Calculated properties

compound	symmetry	system	method	N(E) within ~0.2 eV of E_F [states/eV per atom]	spin polarization P close to the Fermi level [%]	maximum local spin moment [μ_B]
FeCo5Al4 (110)	P4/mmm	6.0-Å-thick slab	DFT-PBEsol	0.851	-18.45	2.823